Calculated properties

formula  case  method  remark  result
elementary step SiN(CH3)2* + H* → HN(CH3)2* + Si* on CoSi2(111) with Si termination  -  r2SCAN+rVV10//rev-vdW-DF2  not checked against measurements  energy change of the surface reaction, each species adsorbed on its own 0.31 eV
Cu2O(100) with 5.6 bridging OH/nm² (model of native copper oxide)  reaction HfCl4 → HfCl3* + Cl* (with one of the surface's OH pulled off it and onto the Hf), 1.43 nm² cell  r2SCAN+rVV10  not checked against measurements  reaction energy to the adsorbed products, relative to the separated reactants -2.00 eV
conversion of MoO(OH)Br2* and H* to MoOBr2* and H2O* on the mixed Mo–N termination of β-Mo2N(001)  -  optB88-vdW//rev-vdW-DF2  this method puts whole depositions too far uphill  energy change of the surface reaction, each species adsorbed on its own 1.52 eV
H/Si(100)-(2×1) at one H per dimer atom  reaction AcOH → C2H4O2* (in which the surface's Si-Si bond parts; AcOH = acetic acid), 1.18 nm² cell  ωB97M-V//r2SCAN+rVV10  not checked against measurements  reaction energy from the separated reactants to the adsorbed products, with the surface annealed -0.82 eV
reaction Ti(N(CH3)2)* → Ti(CH3NCH2)* + H* on Al-terminated γ-TiAl(110)  -  r2SCAN+rVV10//rev-vdW-DF2  this method puts whole depositions too far uphill; the energy of spin polarization is rev-vdW-DF2's; the slab's lower magnetic state isn't used  energy change of the surface reaction, each species adsorbed on its own -0.40 eV
reaction Ru(Me-amd)2(CO)2* + O* → Ru(CH3NC(CH2)NCH3)(Me-amd)(CO)2* + OH* on Ru(10-11)  Me-amd: N,N'-dimethylacetamidinate  r2SCAN+rVV10//rev-vdW-DF2  this method puts whole depositions too far uphill  energy change of the surface reaction, each species adsorbed on its own -0.12 eV
the reaction RhCl2* + H* → RhCl* + HCl* on Al/Rh-terminated RhAl(110)  -  r2SCAN+rVV10//rev-vdW-DF2  this method puts whole depositions too far uphill  energy change of the surface reaction, each species adsorbed on its own 1.95 eV
elementary step H2* → 2H* on Mo(321) with a H precoverage of 13.5 × 10¹⁴ atoms/cm²  1.11 nm² cell  optB88-vdW//rev-vdW-DF2  not checked against measurements  energy change of the surface reaction, each species adsorbed on its own -0.60 eV
clean Ge(001)-2x1, Bi top layer  reaction 2 Bi (top layer) → Bi2(g) + a dimer vacancy (desorption of a group V dimer) at the two atoms of one dimer (bare Bi and bare Bi), 2.56 nm² cell  r2SCAN+rVV10  not checked against measurements; for the first to leave a perfect terrace  ΔE to the non-interacting products (reaction energy) 4.36 eV
the reaction C2H4* → CH2CH* + H* on Co/Si-terminated CoSi(100)  -  optB88-vdW//rev-vdW-DF2  not checked against measurements  energy change of the surface reaction, each species adsorbed on its own 0.16 eV
bond scission of adsorbed CH2OH that gives HCHO* and H* on rhodium (211)  -  rev-vdW-DF2  not checked against measurements  energy change of the surface reaction, each species adsorbed on its own -0.22 eV
amorphous SiO2 surface bearing 4.1 OH groups per nm²  reaction O-H* + RuCp2 → O-Ru(C5H5)* + CpH (RuCp2 = bis(cyclopentadienyl)ruthenium) at a full inhibitor layer of butylphosphonic acid (bound by BuPO3H2 + OH* → PC4H10O3* + H2O; 3.4 per nm²), less one molecule per cell,, 1.45 nm² cell  ωB97M-V//r2SCAN+rVV10  not checked against measurements; one patch of a glass that a learned potential made; the separated products may be too high; the slab has a lower form  ΔEr for non-interacting reactants going to non-interacting products 1.94 eV
amorphous Si3N4 with surface densities of 4.3 NH2 and 4.3 NH per nm²  reaction [C11H19O2]* + Ru(tmm)(CO)3 → [C11H19O2]Ru(tmm)(CO)2* + CO (Ru(tmm)(CO)3 = tricarbonyl(trimethylenemethane)ruthenium) at a full inhibitor layer of 2,2,6,6-tetramethyl-3,5-heptanedione (enol) (bound by Hthd + NH2* → C11H19O2* + NH3; 1.7 per nm²), 1.16 nm² cell  ωB97M-V//r2SCAN+rVV10  not checked against measurements; its edge-sharing tetrahedra may be unusually reactive; one patch of a glass that a learned potential made; the slab has a lower form  reaction energy to the adsorbed products, relative to the separated reactants 1.34 eV; ΔEr for non-interacting reactants going to non-interacting products 1.36 eV
elementary step MoF3* + * → MoF2* + F* on Mo5Si3(110) with Si termination  -  rev-vdW-DF2  this method puts whole depositions too far uphill  energy change of the surface reaction, each species adsorbed on its own -0.34 eV
the reaction Ni(EtCp)* → Ni(cyclo[C(CHCH3)CHCHCHCH])* + H* on Ni/Si-terminated NiSi(111)  -  optB88-vdW//rev-vdW-DF2  this method puts whole depositions too far uphill  energy change of the surface reaction, each species adsorbed on its own -0.63 eV
dissociation of Al(N(CH3)2)F* into Al(N(CH3)2)* and F* on Al/Ni-terminated NiAl(110)  -  rev-vdW-DF2  this method puts whole depositions too far uphill  energy change of the surface reaction, each species adsorbed on its own 1.16 eV
amorphous Al2O3 surface bearing 7.2 OH groups per nm²  reaction O-H* + SiMe3(NMe2) → O-SiMe3* + HNMe2 (SiMe3(NMe2) = (dimethylamino)trimethylsilane), 1.11 nm² cell  ωB97M-V//r2SCAN+rVV10  not checked against measurements; one patch of a glass that a learned potential made; the gaseous product is hardly bound there; the slab has a lower form  reaction energy to the adsorbed products, relative to the separated reactants -0.47 eV
Cl atom transfer from adsorbed TiCl4 to the Si-terminated C54-TiSi2(111) surface, leaving TiCl3*  -  optB88-vdW//rev-vdW-DF2  this method puts whole depositions too far uphill  energy change of the surface reaction, each species adsorbed on its own -0.09 eV
bond scission of adsorbed NH3 that gives NH2* and H* on platinum (111)  -  r2SCAN+rVV10//rev-vdW-DF2  not checked against measurements  energy change of the surface reaction, each species adsorbed on its own 0.44 eV
H loss from cyclic C(CHCH3)CHCHCHCH* to cyclic C(CHCH2)CHCHCHCH* and adsorbed H on Al-terminated RuAl(100)  -  r2SCAN+rVV10//rev-vdW-DF2  not checked against measurements  energy change of the surface reaction, each species adsorbed on its own 0.76 eV
the reaction SiBr* + H* → HBr* + Si* on Si-terminated NbSi2(10-12)  -  RPBE//rev-vdW-DF2  not checked against measurements  energy change of the surface reaction, each species adsorbed on its own 1.43 eV
BHOC(CH3)(CHC(CH3)(O))* → acac* + BH* on Ni(111)  acac: acetylacetonate  optB88-vdW//rev-vdW-DF2  not checked against measurements  energy change of the surface reaction, each species adsorbed on its own 0.57 eV
H atom transfer from adsorbed CHCC to the Al-terminated θ-CuAl2(001) surface, leaving CCC*  -  r2SCAN+rVV10//rev-vdW-DF2  not checked against measurements; the surface itself rearranges  energy change of the surface reaction, each species adsorbed on its own 1.07 eV
vitreous HfO2  reaction Hf-O + HCl → Hf-Cl + H-O of one molecule with one Hf-O bond, lowest found in a search over such bonds  r2SCAN on r2SCAN+rVV10 geometries  the same calculation in r2SCAN+rVV10 missed its lab check on reaction energies; a learned potential made the glass; the search is unsure in glasses with a metal; the attacked bond doesn't fully break  net reaction energy E_rxn (reference: molecule in vacuum and empty glass matrix, negative values favorable) -0.25 eV